Computed values

Task: estimate the ωB97M-V//r2SCAN+rVV10 result for the reaction O-Hf(C5H5)(NMe2)2* + NH3 → O-Hf(NH2)(NMe2)2* + CpH (co-reactant's ligand exchange; following O-H* + HfCp(NMe2)3 → O-Hf(C5H5)(NMe2)2* + HNMe2; the grafted Hf is bonded to one O of the surface) on hydroxylated (101) surface of α-cristobalite SiO2, 4.9 OH nm⁻², all single silanols (surface cell area 1.63 nm²) (remark: not checked against measurements).
Answer: adsorption energy before reaction (negative if bound) -0.67 eV, reaction energy (from the separated reactants to the separated products) 0.98 eV, reaction energy (from the separated reactants to the separated products, at the best site found) 0.81 eV, reaction energy (from the separated reactants to the adsorbed products, before desorption) 0.43 eV and desorption energy of the gaseous product 0.54 eV

Q: What does rev-vdW-DF2//r2SCAN+rVV10 give for the etch step Cl2(g) → Cl (held as an anion, near the surface but with no covalent bond to it) + Cl (on a further Si and a further Si), with the surface's Si-Si parted (the first reaction of Cl2 near the Si-Si back bond of (*Si)2SiCl2; once the site has reacted with 1 HCl) on Si(100) 2×1 with both atoms of every dimer bearing one H (surface unit cell of 1.18 nm²) (remark: not checked against measurements)?
A: The adsorption energy before reaction (negative if bound) is -0.29 eV and the reaction energy (from the separated reactants to the product) is -1.29 eV.